Compound; Space group; System; Functional; Remark; Result; expt.
triclinic ZnIn2Se2S2; P1, No. 1; indium vacancy, site at 0.5 0.49 0.0, multiplicity 1, Wyckoff letter a; hybrid DFT (HSE06); further charges may be stable; "ε(3-/2-) − Ev 1.93 eV; Ec − ε(3-/2-) 0.25 eV"; -
t-HfO2(101); -; top layer O, then O and 2 Hf, from the bulk band edges; hybrid DFT (HSE06); -; EA 1.9 eV; HfO2 (phase not stated): electron affinity 2.5 eV
monoclinic Bi6HfO8(PO4)2; C2, No. 5; oxygen vacancy, Wyck. 2b, frac. coords. 0 0.76 0.5; DD-RSH-CAM; further charges may be stable; "ε(0/2+) − Ev 3.38 eV; Ec − ε(0/2+) 1.59 eV"; -
Mg2ZnP2; P3m1; O on P's site, site 1c at 2/3 1/3 0.13, in the growth that favours it most; r²SCAN with HSE06 band edges; -; "ΔEf(q = +1) with the Fermi energy at the VBM 0.33 eV; ΔEf(q = -1) with the Fermi energy at the VBM 3.38 eV"; -
CeSnOSe2; P4/nmm; -; r²SCAN+rVV10; -; enthalpy of formation -1.9 eV/atom; -
orthorhombic GeO; Pca21, No. 29; oxygen self-interstitial, Δμ at the growth limit of lowest defect ΔHf; r²SCAN+rVV10 with HSE06 band edges; further charges may be stable; formation energy with the Fermi level at midgap 1.28 eV; -
orthorhombic ScGeSe3; Cmc21, No. 36; -; r²SCAN+rVV10; -; "energy of exfoliation 17.3 meV/Å²; exfoliation energy 44 meV per atom; exfoliation energy for a more favorable stacking order 18.3 meV/Å²; Fermi-level DOS of the isolated layer 0.22 per eV per atom; monolayer WF 5.76 eV"; -
monoclinic RbLiF2(110); C2/c, No. 15; top layer Li, then F, from the bulk band edges; hybrid DFT (HSE06); -; EA -0.3 eV; -